DFT results

t-ZrO₂
functional: DSH
computed minimum direct energy gap: 6.655 eV
lab value: ZrO2 (tetragonal, P42/nmc): smallest direct gap 5.87 eV (film, nanostructure, 5 nm layers in Al2O3 nanolaminate, Al2O3 absorption subtracted, optical transmission and reflection)